Formula; System; Theory; Remark; ΔEel for the reaction [eV]; ΔG_rxn (200 °C, each gas at 1 bar) [eV]; ΔG_rxn (300 °C, each gas at 1 bar) [eV]; ΔG_rxn (400 °C, each gas at 1 bar) [eV]
WO2Cl2(g) + 3 HCOOH(g) → W(s) + 3 CO2(g) + 2 HCl(g) + 2 H2O(g); -; optB88-vdW//rev-vdW-DF2; this method missed its lab check, putting depositions too far uphill; 1.05; -0.87; -1.23; -1.59
reaction NiCp(NO)(g) + 23/4 O2(g) → Ni(s) + 5 CO2(g) + 1/2 N2(g) + 5/2 H2O(g); -; optB88-vdW//rev-vdW-DF2; this method missed its lab check, putting depositions too far uphill; -26.42; -26.96; -27.11; -27.26
the reaction Rh(C2H4)2(acac)(g) + 16 H2O(g) → Rh(s) + 9 CO2(g) + 47/2 H2(g); acac: acetylacetonate; r2SCAN+rVV10//rev-vdW-DF2; this method missed its lab check, putting depositions too far uphill; 9.78; -2.45; -4.13; -5.86
reaction Mo((CH3)3CN)2(N(CH3)2)2(g) + 2 AlH3(N(CH3)3)(g) → Mo(s) + 2 AlH3(g) + 6 CH3NCH2(g) + 3 C2H6(g); -; rev-vdW-DF2; this method missed its lab check, putting depositions too far uphill; 7.82; 0.89; -0.38; -1.65
the reaction TiCpCl3(g) + 7/2 SiH3N(CH3)2(g) → TiSi2(s) + 7/2 CH3NCH2(g) + 3/2 SiCl2(g) + 5/2 C2H2(g) + 7 H2(g); -; r2SCAN+rVV10//rev-vdW-DF2; this method missed its lab check, putting depositions too far uphill; 14.53; 6.94; 5.60; 4.24
the reaction Co(EtCp)2(g) + 14 O2(g) → Co(s) + 14 CO2(g) + 9 H2(g); -; RPBE//rev-vdW-DF2; this method missed its lab check, putting depositions too far uphill; -54.40; -59.81; -60.68; -61.58
reaction MoF6 (gas) + 21/2 SiH2Cl2 (gas) → MoSi2 (solid) + 3/2 SiF4 (gas) + 7 SiHCl3 (gas) + 7 H2 (gas); -; r2SCAN+rVV10//rev-vdW-DF2; this method missed its lab check, putting depositions too far uphill; -8.89; -10.58; -10.88; -11.19
reaction 1/2 Al(C2H5)3(g) + 1/2 [Cu(Me-amd)]2(g) → Cu(s) + 1/2 Al(Me-amd)(C2H5)2(g) + 1/2 HMe-amd(g) + 1/2 C2H4(g); HMe-amd: N,N'-dimethylacetamidine, Me-amd: N,N'-dimethylacetamidinate; r2SCAN+rVV10//rev-vdW-DF2; this method missed its lab check, putting depositions too far uphill; -1.08; -1.50; -1.59; -1.67
reaction 2 Ni(iPr-dad)2(g) + 3/2 [AlCl3]2(g) → Ni2Al3(s) + 8 CH3CCH(g) + 8 HCN(g) + 15/2 H2(g) + 9 HCl(g); iPr-dad: 1,4-diisopropyl-1,4-diazabutadiene; rev-vdW-DF2; this method missed its lab check, putting depositions too far uphill; 40.63; 15.20; 10.73; 6.26
reaction Pt(CH3)3Cp(g) + 23 O3(g) → Pt(s) + 8 CO2(g) + 23 O2(g) + 7 H2O(g); -; RPBE//rev-vdW-DF2; this method missed its lab check, putting depositions too far uphill; -82.27; -91.25; -93.22; -95.13
net deposition reaction 5 Mo(C6H6)2(gas) + 3 SiH4(gas) = Mo5Si3(solid) + 10 C6H6(gas) + 6 H2(gas); -; r2SCAN+rVV10//rev-vdW-DF2; this method missed its lab check, putting depositions too far uphill; -11.11; -16.49; -17.57; -18.67